First-principles data

When the band of the Mo-Cl stretch of Cl bonded to Mo and W (mixed with the Mo-Cl stretch of Cl bonded to Mo and two W; one mode per cell) at the reacting site before the step MoCl3* → MoCl2* + Cl* (earlier: MoCl5 dissociates at its bond to Cl, then the fragment gives Cl to the face) on clean W(110) surface (1.1 nm² surface cell) is calculated with DFT (PBEsol) (remark: not checked against measurements; one Cl had left the Mo atom beforehand, which the equation doesn't show), the infrared intensity (per cell, field normal to the surface) is 0.2 km/mol.

We ran DFT (r2SCAN) on Zn on Si's site near the interface of pseudomorphic Si0.75Ge0.25 on Si(001) (distance from interface 1 into Si₀.₇₅Ge₀.₂₅ = 2.0 Å, 4 bonds to Si) (remark: one site in one model; shallow levels aren't counted) and found that its stable charge with the Fermi level at the VBM of Si0.75Ge0.25 is -1 e and its stable charge with the Fermi level at the CBM of Si0.75Ge0.25 is -2 e.

We ran r²SCAN+rVV10//rev-vdW-DF2 on SiHCl₃(ads) → SiCl₃(ads) + H(ads) on Si-terminated PtSi(011), axes b < a < c, at an Si precoverage of 15.8 nm⁻² (supercell area of 1.58 nm²) (remark: the same calculation in rev-vdW-DF2 missed its lab check on clean surfaces' barriers; the saddle has no imaginary mode on a rigid slab; the search may have missed a lower arrangement of the layer) and found that its activation barrier from the adsorbed reactant is 0.66 eV and its energy of the transition state relative to the gas-phase reactant is 0.22 eV.

When rock salt-type AlN:Zn,Ge (8.33% Zn, 8.33% Ge, relative to all cations) (fully relaxed, single Al₄₀Zn₄Ge₄N₄₈ SQS) is calculated with DFT (PBEsol) (remark: not checked against measurements), the lattice constant a is 4.080 Å.

When gaseous CoO(CH2CHCH2)(CO)2 is calculated with r²SCAN-D4//ωB97X-D3(BJ) (remark: the singlet is spin-contaminated, so the true gap may be twice this; a species has a lower, rearranged form), the energy of the singlet relative to the triplet is 37.1 kJ/mol.

When N_O–P_Si in zircon-type hafnium orthosilicate (charge -1, spin 1/2, about C1 symmetry, nucleus: Hf with 8 O at 2.17 to 2.30 Å, with the most spin) is calculated with r²SCAN on HSE06 geometries (remark: this charge is never the stable one), the net spin on the atom (in its Voronoi cell) is 0.553 electrons.

When B_Si–N_O in α-quartz silicon dioxide (P3₂21) (most stable configuration of each charge state) is calculated with hybrid DFT (HSE06) (remark: the supercell may bias an open shell's anisotropy; not checked against measurements), the change in formation energy at a hydrostatic volume change of -1.5% (charge +1, Fermi level at the valence band top) is -92 meV, the change in formation energy at a hydrostatic volume change of +1.5% (charge +1, Fermi level at the valence band top) is 106 meV, the change in formation energy at -2% biaxial strain in the (001) plane (charge +1, Fermi level at the valence band top) is -396 meV, the change in formation energy at +2% biaxial strain in the (001) plane (charge +1, Fermi level at the valence band top) is 481 meV, the change in formation energy at -1% strain under uniaxial stress along [100] in the most favourable orientation (charge +1, Fermi level at the valence band top) is -204 meV and the change in formation energy at +1% strain under uniaxial stress along [100] in the most favourable orientation (charge +1, Fermi level at the valence band top) is 57 meV.

We ran ωB97M-V/SMD//B3LYP-D4 on HCl attack on a Sc(OH)F(H₂O)-OSc(OH)₂(H₂O) cluster representing Sc₂O₃ with Sc–O bond rupture in aqueous medium (3 extra explicit H2O, [preassociated etchant] = 1 M, via initial coordination of the entering group to the metal) (remark: this method missed its lab check; includes the metal's uptake of water; the metal may hold too few waters; forms with a further bridge, which can be much lower, were left out) and found that its electronic energy of the first transition state relative to the separated reactants (Sc-Cl forms) is -189.6 kJ/mol, its electronic energy of the intermediate relative to the separated reactants (with the bond whole and a new group other than water on the metal) is -213.9 kJ/mol and its electronic energy of the second transition state relative to the separated reactants (Sc-O breaks) is -163.2 kJ/mol.

When an O atom (bonded to 2 Ga and 1 Zn; 3.00 Å from the defect) at an O vacancy with one H 2.1 Å away (charge -1; as H on metal; the missing O was bonded to 3 Ga; the metals nearest to the vacant site are Ga at 1.5 Å, Ga at 1.7 Å, Ga at 2.5 Å, Ga at 3.5 Å and Zn at 3.5 Å) in amorphous Ga-Zn oxide (Ga:Zn = 5:1) is calculated with DFT (r2SCAN) (remark: not checked against measurements; a learned potential made the glass; metals trap two of the electrons; without the cell's charged background, about 0.2 eV higher per unit of positive charge; with the core hole its sign may differ), the initial-state O 1s binding-energy shift (relative to its element's mean in the defect-free film) is -0.36 eV and the initial-state O 1s binding-energy shift (relative to the same atom without the defect) is -0.42 eV.

When Au migration by the vacancy mechanism in Mo2C (Pbcn) (on Mo's site, paired with a vacancy of Mo, axes a < c < b) is calculated with optB86b-vdW on r²SCAN geometries (remark: not checked against measurements), the solute-vacancy binding energy (positive if they attract) is 0.56 eV.

We ran TASK on near-interface S_C–H complex in the SiO₂/4H-SiC(11-20) system (2.2 Å from interface 1, 4H-SiC side) (remark: one site in one model; one charge is only metastable; includes a wider rearrangement of the stack; the same calculation in HSE06 missed its lab check) and found that its transition level above valence band of 4H-SiC (+2/+1) is -0.23 eV.

When vanadium (V, which isn't a vacancy) on La's site in hexagonal La2O3 (P-3m1) (charge +1, spin 1/2, about Cs symmetry, nucleus: La with 7 O at 2.33 to 2.72 Å, 3.4 Å from the atom with the most spin, mean of 2 alike) is calculated with hybrid DFT (HSE06) (remark: hardly checked against measurements for such a metal; the isotropic part lacks core polarization), the isotropic ¹³⁹La hyperfine coupling a is 4.68 MHz and the axial ¹³⁹La hyperfine coupling b (A∥ = a + 2b) is 0.29 MHz.

We ran rev-vdW-DF2 on the NH₂ adsorbate on Ru(10-15) precovered with acetylacetonate (acac) at an areal density of 1.8 nm⁻² (1.69 nm² cell, acac: acetylacetonate) (remark: this method missed its lab check on clean surfaces; the clean surface's cell may differ in width) and found that its change in adsorption energy from the clean surface (positive if weaker) is -0.10 eV.

We ran DFT (r2SCAN) on an In atom (bonded to 5 O; to 6 O without the defect; 2.38 Å from the defect) at an O vacancy (charge +2; the missing O was bonded to 3 In; nearest metals In at 2.3 Å, In at 2.4 Å, In at 2.4 Å, In at 3.2 Å and In at 3.5 Å) in indium zinc oxide (amorphous, 5 In per 1 Zn) (remark: not checked against measurements; a learned potential made the glass; without the cell's charged background, about 0.2 eV higher per unit of positive charge; with the core hole its sign may differ) and found that its initial-state In 1s binding-energy shift (relative to its element's mean in the defect-free film) is 0.05 eV and its initial-state In 1s binding-energy shift (relative to the same atom without the defect) is 0.47 eV.

We ran HSE06 on r²SCAN geometries on a Zn atom (bonded to 4 O; 1.86 Å from the defect) at an O vacancy (charge 0; the missing O was bonded to 1 In and 2 Zn; nearest metals Zn at 1.6 Å, In at 1.6 Å, Zn at 1.9 Å, Ga at 3.4 Å and Ga at 3.6 Å) in amorphous phase of In-Ga-Zn-O with 1:2:1 cation stoichiometry (remark: such values missed their lab check; a learned potential made the glass) and found that its quadrupole coupling C_Q of ⁶⁷Zn is -22.7 MHz.

We ran hybrid DFT (HSE06) on As_Ga–V_Ga in ZB gallium(III) arsenide (charge 0, spin 1/2, about C1 symmetry, nucleus: As with 3 Ga at 2.43 to 2.46 Å, with the most spin) (remark: probably depends on the cell's size) and found that its net spin on the atom (in its Voronoi cell) is 0.482 electrons, its net s spin on the atom (in its PAW sphere) is 0.021 electrons, its net p spin on the atom (in its PAW sphere) is 0.242 electrons and its net d spin on the atom (in its PAW sphere) is -0.001 electrons.

We ran LAK on r²SCAN geometries on Zn₂SnO₄ (P₄₁₂₂) with substitutional Sb_Sn on 6.25% of Sn sites, 7.7×10²⁰ /cm³ (periodically doped with neutral impurities, r2SCAN cell parameters from before doping, excluding SOC) (remark: not checked against measurements) and found that its band velocity relative to the undoped band's (corrected for the array's band folding, at the Fermi surface) is 1, its spectral weight kept by the unfolded band (at the Fermi surface) is 97 %, its share of the band on Sb (at the Fermi surface) is 4.6 % and its share of the band on the replaced atom before doping (at the Fermi surface) is 1.4 %.

We ran rev-vdW-DF2 on the H-transfer step from adsorbed CH₂CHCCH to the Ir(100) surface, CH₂CHCCH* → CHCHCCH* + H* (remark: not checked against measurements) and found that its reaction energy (each species adsorbed separately) is -0.31 eV.

We ran hybrid DFT (HSE06) on N on C's site next to O on C's site in 4H-SiC (P63mc) (on the hexagonal site of C and the quasi-cubic site of C, net spin 1 μB at charge 0 and 0 μB at charge -1, in a metastable form at charge 0) (remark: one charge is never the lowest (negative U); it has rearranged away from the named sites; one vibration describes it poorly; such barriers missed their lab check, and real ones can be far lower) and found that its classical capture barrier from the configuration-coordinate curves (electron capture at charge 0) is 0.20 eV.

We ran DFT (r2SCAN) on an O atom (bonded to 1 In and 2 Ga; to 3 Ga without the defect; 2.75 Å from the defect) at an O vacancy holding one H (charge +1; as H on metal; the missing O was bonded to 1 In and 2 Ga; nearest metals Ga at 1.8 Å, In at 1.9 Å, Ga at 2.8 Å, Ga at 3.3 Å and Ga at 3.4 Å) in amorphous In-Ga-Zn oxide (In:Ga:Zn = 2:3:1) (remark: not checked against measurements; a learned potential made the glass; without the cell's charged background, about 0.2 eV higher per unit of positive charge; with the core hole its sign may differ) and found that its initial-state O 1s binding-energy shift (relative to its element's mean in the defect-free film) is 0.49 eV and its initial-state O 1s binding-energy shift (relative to the same atom without the defect) is -0.06 eV.

When solid Li(C12H25Si2)(tmeda) (C12H25Si2 has SMILES C[Si](C)(C)C1=C[C-]([Si](C)(C)C)CCC1) (molecular crystal, space group Pna21, 4 formula units per primitive cell, an ordered model of a disordered crystal) is calculated with r²SCAN-D4//rev-vdW-DF2 (remark: the same calculation in rev-vdW-DF2 missed its lab check on differences between like compounds), the static sublimation energy (no vibrations) is 111.8 kJ/mol, the sublimation enthalpy at 298 K (estimated as the static energy minus 2RT) is 106.8 kJ/mol and the D4 dispersion part of the static sublimation energy is 77.4 kJ/mol.

When S diffusion along the Σ7 (321)[-111] symmetric tilt grain boundary in fcc Rh is calculated with RPBE (remark: the same calculation in r2SCAN missed its lab check), the activation energy including any defect formation (along [-111]) is 1.27 eV, the activation energy including any defect formation (along [1-45]) is 1.72 eV, the activation energy in the easiest direction minus the bulk's is -0.80 eV and the activation energy in the easiest direction minus the bulk's, plus the segregation energy is -2.22 eV.

When interstitial-type O defect near the boundary of non-crystalline HfO₂ on non-crystalline InGaZn₄O₇ (2.4 Å past interface 1 into the amorphous HfO₂, for q = +2 bound to 3 Hf + 1 O, for q = -2 bound to 4 Hf, EF at the a-InGaZn₄O₇ valence-band edge, reference O₂ molecules) is calculated with HISS (remark: one site in one model; includes a wider rearrangement of the stack; the defect moves or rebonds away from this site; not converged with the cell's size; not checked against measurements), the formation energy (charge -1) is 4.18 eV and the formation energy (charge -2) is 5.96 eV.

When the gas-phase addition MoO2Br2 + SiCl(CH3)3 → MoO(Si(CH3)3(O))Br2Cl is calculated with ωB97X-D3(BJ), the Hirshfeld charge on the Mo in the first reactant is 0.83 e, the Si-Cl distance (reacting bond in the second reactant) is 2.08 Å, the Si-Cl Mayer bond order (reacting bond in the second reactant) is 1.09 and the Hirshfeld charge on the Si in the second reactant is 0.39 e.